LDA gives the (001) facet of KMnS2 (C2/c) (d_slab = 9.7 Å) a magnetization M of 0.62 μB/atom. LAK gives selenium on the phosphorus site (next to 6 Os and 3 Zr) in ZrOsP (P31m) (substitution level 1/9) (remark: doubtful: it includes the strain energy of another functional's geometry) a substitution energy E_sub of 2.01 eV. PBEsol gives the (100) facet of NbW (Cmmm) (d_slab = 11.2 Å) a mean nearest-neighbour distance of 2.699 Å, a geometric slab thickness excluding atomic radii of 9.547 Å and a shortest nearest-neighbor distance of 2.622 Å. PBEsol predicts that phosphorus on the sulfur site in BaNa2S2 (P-3m1) (substitution level 1/12) has a net spin magnetisation per cell of 1 Bohr magnetons and a maximum local spin moment of 0.296 Bohr magnetons. PBE predicts that ordered Ga0.5Al0.5As0.5Sb0.5 (Pmm2) has a G_VRH of 33.29 GPa and a VRH-averaged elastic modulus E of 82.95 GPa. PET-OMat-S (machine-learned potential) gives PbSi2Ge3 (P3m1) a min. optical phonon freq. at Γ (imag. as negative) of 36.40 cm⁻¹. PET-MAD-S 1.6 (machine-learned potential) predicts that the (11-20) facet of ordered Mg0.2Zn0.8S (R3m) (d_slab = 7.6 Å) has a surface energy per unit area of 0.55 J/m². PET-OMat-S (machine-learned potential) predicts that a two-dimensional crystal of TaTiS2Se2 (C2/m) (thickness 1 layer) (remark: doubtful: it includes the strain energy of another functional's geometry) has an E_f of -1.08 eV atom⁻¹. SCAN predicts that the (110) facet of ordered Ge0.5Si0.5O2 (I4_1md) (d_slab = 6.5 Å) has an ionization potential of 8.93 eV. PET-OMat-S (machine-learned potential) predicts that a neutral vacant aluminum site (site 5 of 5) in ordered In0.25Ga0.125Al0.625N (P3m1) (48-atom simulation cell, with respect to the elemental phases) has an energy of formation of 8.47 eV. PBE gives the (010) facet of GeSi5 (Imm2) (H-passivated thin film, t = 5.8 Å) a CBM depth below vacuum of 3.10 eV. revTPSS predicts that Sc2TiSiO7 (Cm) (remark: doubtful: it includes the strain energy of another functional's geometry) has an E_f of -3.22 eV atom⁻¹.